Calculated properties

According to DFT (r2SCAN), an O atom (bonded to 1 Ga and 3 Zn at 1.89 to 2.04 Å) in non-crystalline InGaZnO<sub>4</sub> formed by cooling at 270 kelvin per picosecond (defect-free, quenched sample 4) (remark: such values missed their lab check; a learned potential made the glass) has a ¹⁷O quadrupole coupling constant (C_Q) of -2.07 MHz and a quadrupole asymmetry parameter η of 0.68.

According to optB86b-vdW on r²SCAN geometries, Au migration by the interstitial mechanism in Ti2N in P42/mnm (remark: not checked against measurements) has an energy barrier for migration parallel to [001] of 0.55 eV, a 3D migration barrier of 2.19 eV and a solution energy at the highest saddle point, relative to bulk Au of 5.15 eV.

At the rev-vdW-DF2 level, CH3C(CH2)(CH3)NH2 adsorbed on Ru(0001) shows a net Bader charge of the adsorbate of -0.16 e, an adsorbate-induced work function change, one adsorbate per 1.02 nm² of -1.23 eV and a largest harmonic frequency of the adsorbed species of 3376 cm⁻¹.

At the transition-state theory on r²SCAN-D4//PBE0-D3(BJ) level, the gas-phase reaction MoO2(acac)2 + H2 → MoO2H(acac) + Hacac (acac: acetylacetonato) (remark: not checked against measurements) shows a log10 of the pseudo-first-order rate constant in s⁻¹ at 100 Pa of co-reactant and 200 °C of -11.3, a log10 of the pseudo-first-order rate constant in s⁻¹ at 100 Pa of co-reactant and 300 °C of -8.6 and a log10 of the pseudo-first-order rate constant in s⁻¹ at 100 Pa of co-reactant and 400 °C of -6.6.

According to DFT (r2SCAN), WSi2 in I4/mmm (C11b structure, under a constant hydrostatic pressure of 8 GPa, in tension along [100], other stresses relaxed, stress and strain counted from the hydrostatic state) has a lateral strain in the [010] direction at 1% elongation of -0.2 %, a lateral strain in the [010] direction at 2.5% elongation of -0.6 %, a lateral strain in the [010] direction at 5% elongation of -1.3 %, a lateral strain in the [010] direction at 7.5% elongation of -1.8 %, a lateral strain in the [010] direction at 10% elongation of -2.5 % and a lateral strain in the [010] direction at 12.5% elongation of -3.2 %.

At the HSE06 on r²SCAN geometries level, an O atom (bonded to 1 In and 3 Zn; 2.44 Å from the defect) at interstitial H (charge -1; as a hydroxyl; nearest metals Zn at 2.4 Å, Zn at 2.4 Å, Zn at 2.6 Å, Zn at 2.8 Å and Zn at 2.9 Å) in amorphous indium zinc oxide with an atomic In:Zn ratio of 1:5 (remark: such values missed their lab check; a learned potential made the glass; it may ionize in a larger cell; metals trap two of the electrons, and in HSE06 such forms are almost never as stable as charge +1; includes a lasting rearrangement of the glass; the sign means little, as η is near 1) shows a ¹⁷O quadrupole coupling constant (C_Q) of -2.55 MHz.

According to PBE0-D3(BJ) on r²SCAN+rVV10 geometries, the reaction Si-N + HF → Si-F + H-N of one molecule with one Si-N bond in amorphous Si<sub>3</sub>N<sub>4</sub> network (at one 1.74 Å bond picked as typical, with the attacked Si bonded to 4 N, and the leaving N to 3 Si at angles of 109° and 130° to the bond) (remark: a learned potential made the glass) has a computed E<sub>g</sub>(Γ) before the molecule arrives of 4.89 eV.

At the RPBE//rev-vdW-DF2 level, NiP3 in Im-3 (remark: not checked against measurements) shows a harmonic Gibbs free energy of formation at 200 °C from solid Ni and black phosphorus of -0.293 eV atom⁻¹, a harmonic Gibbs free energy of formation at 300 °C from solid Ni and black phosphorus of -0.290 eV atom⁻¹ and a harmonic Gibbs free energy of formation at 400 °C from solid Ni and black phosphorus of -0.287 eV atom⁻¹.

According to r²SCAN-D4//ωB97X-D3(BJ), gas-phase OH⁺ formation via e⁻ + GeO(OH) → GeO + OH⁺ + 2e⁻ (remark: not checked against measurements) has a thermodynamic energy threshold E<sub>thr</sub> at 0 K of 14.81 eV.

According to ωB97M-V/SMD//B3LYP-D4, H<sub>3</sub>PO<sub>4</sub>-mediated Ge–O cleavage of Ge(OH)<sub>2</sub>F-OSiH<sub>3</sub> in water (cluster model for the oxide of SiGe) (3 further explicit waters, etchant at 1 mol/L, associative path) (remark: this method missed its lab check) has an electronic energy of the post-reaction complex with respect to the separated reactants of -52.2 kJ/mol.

At the B2GP-PLYP-D3(BJ)//ωB97X-D3(BJ) level, the gas-phase dissociative ionization e⁻ + InH2(OiPr) → InH(OiPr)⁺ + H + 2 e⁻ (remark: not checked against measurements) shows a thermodynamic energy threshold E<sub>thr</sub> at 0 K of 9.52 eV.

At the r²SCAN with semicore states level, an O atom (bonded to 1 In and 2 Zn at 1.84 to 2.09 Å) in amorphous In-Ga-Zn-O (In:Ga:Zn = 2:1:3) (defect-free, quenched sample 2) (remark: such values missed their lab check; a learned potential made the glass) shows a ¹⁷O quadrupole coupling constant (C_Q) of 5.56 MHz.

According to DFT (r2SCAN), Ga on P's site in zinc-blende InP in F-43m (net spin 0 μB at charge +4 and 1 μB at charge +3, in a metastable form at charge +3) (remark: it has rearranged away from the named sites; one charge is never the lowest (negative U); this method missed its lab check) has a (+4/+3) defect level above the top of the valence band of 0.06 eV and a (+4/+3) defect level below the bottom of the conduction band of 0.97 eV.

At the hybrid DFT (HSE06) level, the silver interstitial in alpha-quartz SiO<sub>2</sub> in P3<sub>2</sub>21, trigonal (net spin 1 μB at charge 0 and 0 μB at charge -1, in a metastable form at charge -1) (remark: one charge is never the lowest (negative U)) shows a (0/−1) defect level above the top of the valence band of 5.89 eV and a (0/−1) defect level below the bottom of the conduction band of 1.93 eV.

According to DFT (r2SCAN), a gallium-on-dysprosium substitution in bixbyite Dy<sub>2</sub>O<sub>3</sub> (on the 8a site with 6 O neighbours at a mean 2.28 Å) has a QTAIM charge of the Ga atom with the defect in the +2 charge state of 1.97 e, a QTAIM charge of the Ga atom with the defect in the 0 charge state of 1.95 e and a QTAIM charge of the Ga atom with the defect in the -2 charge state of 0.73 e.

According to DFT (r2SCAN), substitutional Rh on the Ta site in amorphous TaB<sub>2</sub> (mean over sites) (remark: not checked against measurements; a learned potential made the glass) has a substitutional formation energy referenced to bulk Rh and bulk Ta of 1.11 eV.

At the r²SCAN+rVV10 with PBEsol's Born charges and ε∞ level, anatase TiO2 with 3 Ga for Ti and 3 Ta for Ti in 8 formula units (one quasi-random cell, stress-free, space group P1, the ideal anatase cell's axes a ≤ b, single domain at 0 K and fixed strain) (remark: this method missed its lab check) shows a differential permittivity along b averaged over fields from −1 to +1 MV/cm of 38.1, an induced polarization ΔP<sub>b</sub> at 1 MV/cm (E ∥ b, polarity with the weaker response) of 3.11 μC/cm2, an energy stored per unit volume in a 1 MV/cm field along the stiffer of the ±b directions of 1.56 J/cm³, a field-induced polarization at 1 MV/cm along b in the softer sense of 3.45 μC/cm2 and a stored energy density ∫E dP from 0 to 1 MV/cm along b, on the softer side of the P–E curve of 1.74 J/cm³.

According to r²SCAN+rVV10, a free-standing (101) film of 8 cation layers cut from polar orthorhombic (Pca21) ZrO2 (polar axis c, with 1 × (O replaced by N on the positive face and O replaced by F on the negative face) per 37 Å² cell) (remark: not checked against measurements) has a mean bond length of F bound to 1 cation (at the polarization's negative face) of 1.92 Å, a mean Bader charge of F bound to 1 cation (at the polarization's negative face) of -0.71 e, an average bond length of 3-fold coordinated O at the negative polar surface of 2.13 Å and a mean atoms-in-molecules (AIM) charge per O atom bonded to 3 cations at the negative (P−) polar face of -1.32 e.

At the ωB97X-D3(BJ) level, gaseous FeCpCl⁺ (quartet, cation of: chloro(cyclopentadienyl)iron) (remark: a ground state's spin is unsure) shows a distance from the Fe centre to the nearest ligand C atom of 2.207 Å, a longest Fe(center)–C(ligand) distance of 2.299 Å, a r(Fe-Cl) of 2.080 Å and a ∠Cl–Fe–Cp of 178 °.

At the PBEsol on r²SCAN geometries level, vacancy-assisted molybdenum migration in Nb<sub>2</sub>N in P-31m, trigonal (on Nb's site, paired with a vacancy of Nb) (remark: not checked against measurements; a lower path may be missing; activation energies built on it missed their lab check) shows an E<sub>m</sub> in the (001) plane of 3.37 eV and a maximum saddle-point energy of the dopant-moving jumps, with the lowest dopant–vacancy pair as zero of 3.37 eV.

According to PBE0-D3(BJ)//ωB97X-D3(BJ), gaseous CaI2 (name: calcium diiodide) (remark: not checked against measurements) has a vertical IE of 8.81 eV, an ionization energy (adiabatic, cation rearranged) of 8.38 eV and an AEA of 1.30 eV.

At the HSE06 on r²SCAN geometries (VASP) level, Te_Si at the (0001) double Shockley stacking fault (2SSF) of type (6,2) in SiC in P6<sub>3</sub>mc, hexagonal (4H polytype, Zhdanov numbers counted towards the Si face, charge 0) (remark: not checked against measurements; the charge may not stay on the guest; a lower structure may be missing) shows a segregation energy E<sub>seg</sub> from a hexagonal site in the bulk to the site nearest the stacking-fault plane (negative values indicate attraction) of -0.394 eV.

At the ωB97M-V/C-PCM//B3LYP-D4 level, the aqueous cleavage of the Si-N bond of SiF3-NHSiH3 (a cluster model of silicon nitride) by water (helped by NH4⁺) (3 further explicit waters, etchant at 1 mol/L, associative path) (remark: this method missed its lab check; in ωB97M-V/SMD it lies below a neighboring minimum, so is no barrier from that side) shows a Gibbs free energy of the second transition state (H transfer) relative to the separated reactants at 25 °C of 41.1 kJ/mol and a Gibbs free energy of TS3 (H transfer) relative to the separated reactants at 25 °C of 34.3 kJ/mol.

According to ωB97M-V/SMD//B3LYP-D4, HF attack on Ge(OH)<sub>3</sub>-Cl with Ge–Cl cleavage in water (3 further explicit waters, etchant at 1 mol/L, associative path) (remark: this method missed its lab check) has an activation free energy at 25 °C (largest rise from the reactants or any earlier minimum) of 32.8 kJ/mol, a log10 of the Eyring rate constant per bond (s⁻¹) at 25 °C and 1 M etchant of 7.0 and a log10 of the bimolecular Eyring rate constant per bond (L mol⁻¹ s⁻¹, 25 °C, dilute limit) of 7.0.